Simulation summary

CsCl-type UAs | HSEsol | magnetic moment per atom: 1.44 Bohr magnetons per atom
Co2V2O7 (space group C2/m), (010) surface, 4.2 Å film | DFT (PBEsol) | magnetic moment per atom: 0.55 Bohr magnetons per atom